Calculated properties

DFT-LDA predicts that the CuGePSe (11-20) surface [R3m] (17.3 Å slab) has a near-Fermi-level density of states (DOS, window half-width ≈ 0.2 eV) of 0.193 states/eV per atom.
r2SCAN meta-GGA gives a neutral cadmium vacancy (VCd) (next to 2 S and 2 Te) in Cd2Hg2STe3 [Pmm2] (relative to the pure elements, supercell of 32 atoms) a formation energy of 2.81 eV.
DFT (PBEsol) predicts that a molybdenum-on-niobium substitution (MoNb) in BiNbO4 [C2/c] (1 out of 4) has a ΔE_sub of 3.03 eV.
vdW-DF2 gives the Ag6Al (001) surface [C2/m] (18.8 Å slab) a work function of 4.19 eV.
HISS predicts that LaPdZn11 [P-1] has a near-Fermi-level density of states (DOS, window half-width ≈ 0.4 eV) of 0.270 states/eV per atom.
r2SCAN meta-GGA gives Sr2Zn4GeSi3 [P-4m2] a computed energy gap of 0.00 eV.
r2SCAN meta-GGA gives the TiPtAu (110) surface [I4mm] (7.1 Å slab) a near-Fermi-level density of states (DOS, window half-width ≈ 0.2 eV) of 0.662 states/eV per atom.
DFT (PBEsol) predicts that the SrAgBi (11-20) surface [P6_3mc] (4.9 Å slab) has an EA of 3.32 eV.